HSE06 run on diamond cubic Si [Fd-3m], S on Si's site, in its lowest form at each charge finished: trap level E_t − E_v (+2/+1) = 0.52 eV, pressure derivative of the (+2/+1) level position above the valence-band maximum = -2 meV/GPa, linear pressure coefficient of E_CBM − ε(+2/+1) = -16 meV/GPa [measured: Si (Fd-3m): defect level below the conduction band = 0.3 eV (for S, double donor)]
PBEsol on HSE06 geometries run on 4H-silicon carbide, interstitial O atom neighboring an interstitial O atom, 4H polytype, charge -1, spin 1/2, about C1 symmetry, nucleus: Si with 1 O at 1.81 Å and 4 C at 1.90 to 2.00 Å, 2.0 Å from the atom with the most spin (remark: this charge is never the stable one; the isotropic part lacks core polarization) finished: Si-29 contact hyperfine constant = 3.18 MHz, anisotropic HF interaction constant b for ²⁹Si (defined by A∥ = a + 2b) = -2.22 MHz
transition-state theory on HSE06-D3(BJ)//r2SCAN+rVV10 run on methylated amorphous SiO2 as a model for SiOCH, with 2.8 Si–CH3 nm⁻² and 1.4 OH nm⁻², reaction O-H* + AlHMe2 → O-AlMe2* + H2 (AlHMe2 = hydridodimethylaluminium), 1.45 nm² cell, gas at 10 Pa (remark: r2SCAN+rVV10 missed its lab check on sticking probabilities; one patch of a glass that a learned potential made; the slab may have a lower form) finished: lg(r_net / s⁻¹) per site, competing pathways excluded, T = 150 °C = 4.5, lg(r_net / s⁻¹) per site, competing pathways excluded, T = 250 °C = 4.5, lg(r_net / s⁻¹) per site, competing pathways excluded, T = 350 °C = 4.4, lg(r_net / s⁻¹) per site, competing pathways excluded, T = 450 °C = 4.2
rev-vdW-DF2//r2SCAN+rVV10 run on amorphous TiO2 with 4.1×10¹⁴ OH/cm², reaction O-H* + HfCl4 → O-HfCl3* + HCl, 1.46 nm² cell (remark: r2SCAN+rVV10 missed its lab check on barriers; one patch of a glass that a learned potential made) finished: transition-state energy relative to the adsorbed state = 0.56 eV, energy of the transition state with respect to the separated reactants = -1.17 eV